[r2SCAN meta-GGA] rhombohedral C2N2NbZr3 (R-3m): bulk modulus K = 259 GPa
[r2SCAN meta-GGA] orthorhombic chromium iridium oxide CrIrO4 (Cmmm): calculated density = 8.42 g/cm³, energy relative to competing phases = 2 meV per atom, cohesive energy = 5.24 eV per atom, total DOS at the Fermi energy = 0.28 per eV per atom